a shorted capacitor of wurtzite Al0.67Sc0.33N (0001) between Mo(110) electrodes, 8 cation planes thick, ordered alloy with zigzag chains of the rarer cation, bcc Mo strained to fit the film, single domain, with Ga in place of all the outermost cations at its top interface, polarized away from the top interface by r2SCAN+rVV10 (remark: not checked against measurements) -> mean bulk cation–anion polar displacement along the out-of-plane direction 0.50 angstrom